Computed values

Ba2 F2 O1 Se2 V2 (No. 139), uniaxially strained by -0.75% along [100] by GGA-PBEsol (remark: not the ground state; doubtful) => calculated band gap 0.00 eV
GeCl2 (Pnma) by GW (G0W0 from HSE06) => calculated band gap 3.57 eV
Ir1 Mo3 Nb3 Ru1 (No. 25) by HSEsol => calculated band gap 0.00 eV
Cd1 Hg2 Mg3 Se2 Te4 (No. 1) by evGW0@r2SCAN => calculated band gap 1.89 eV
ordered Sn0.125Si0.875 (No. 115), -1% (001) biaxial strain by DFT-LDA => calculated band gap 0.23 eV
MoRh2 (Cmcm) by HISS => calculated band gap 0.00 eV [observed: MoRh2 (ε, hexagonal, P63/mmc): band gap = 0 eV (a metal, no gap)]
ordered SrSe0.25Te0.25S0.5 (No. 65) by HISS+SOC => calculated band gap 2.98 eV
Y3Lu3Ru4In2 (I4/mmm) by HSE => calculated band gap 0.00 eV
ordered WTe1.25Se0.75 (No. 8) by HSE => calculated band gap 1.32 eV
Hg4 S3 Se3 Zn2 (No. 156) by HSE => calculated band gap 0.44 eV
Cs2 Ge1 Te4 Zn1 (No. 121), with the lattice vectors of Cs2ZnSnTe4 by HLE17 => calculated band gap 1.27 eV
Cs2SiS3 (C2/m), -1.5% uniaxial strain along [010] by SCAN+rVV10 => calculated band gap 3.37 eV
Br4 Cl2 Cs5 Rb1 (No. 12) by HSE => calculated band gap 5.50 eV
WSn3S5Se3 (Pm) by rVV10 => calculated band gap 0.00 eV
Cu1 Ga2 Pt1 Ti2 (No. 187) by GGA-PBEsol => calculated band gap 0.00 eV
La1 Ni1 Si1 Zn1 (No. 160), with the lattice vectors of LaNiZnAl by HSE => calculated band gap 0.00 eV
C1 Nb2 Zn1 (No. 194) by r²SCAN => calculated band gap 0.00 eV
ordered Hf0.25Zr0.5Ti0.25O2 (No. 35) by GGA-PBEsol => calculated band gap 2.62 eV
Ni1 Ru1 Sn4 (No. 166) by HSE => calculated band gap 0.00 eV
Li2 O4 Rb2 Th1 (No. 12), +2.25% (010) biaxial strain by HSE => calculated band gap 4.80 eV
Cl2 F1 Rb1 (No. 123), uniaxially strained by -0.5% along [100] by HSE => calculated band gap 4.15 eV
ordered Hf0.5Ti0.5B2 (No. 191), SL with (m, n) = (1, 1) by PBEsol+DMFT => calculated band gap 0.00 eV
Ag3 Al6 Au1 Sr2 (No. 187) by HSE => calculated band gap 0.00 eV
Se5 Ta1 V1 (No. 2) by HSE => calculated band gap 0.00 eV